First-principles data

| formula | symmetry | system | functional | conduction-band effective mass [m_0] | lab value |
|---|---|---|---|---|---|
| rhombohedral CsLiTa₂O₆ (cesium lithium tantalum oxide) | R3m | - | r2SCAN | 0.73 | - |
| orthorhombic Mg₃Hf₂O₇ (magnesium hafnium oxide) | Cmc2₁ | - | r2SCAN | 0.45 | - |
| Na2YAuCl6 | Fm-3m | - | WC | 0.37 | - |
| monoclinic ordered Sn₀.₆₂₅Ge₀.₃₇₅O | Cm | - | rVV10 | 0.31 | - |
| tetragonal MnAl₂Te₄ (manganese aluminum telluride) | I4̄2m | shear strain of +5.4% between the [001] and [100] directions | PBEsol | 0.72 | - |
| trigonal ordered In₀.₁₂₅Ga₀.₈₇₅Se | P3m1 | - | PBE+D3(BJ) | 0.10 | - |
| monoclinic InScO₃ (indium scandium oxide) | C2/m | (010) in-plane biaxial strain of +1% | PBE | 0.41 | - |
| 4H-ZnS | - | +3% (0001) biaxial strain, out-of-plane dimension fixed | PBE | 0.16 | unstrained ZnS (phase not stated): electron mass 0.28 m_e (300 K) |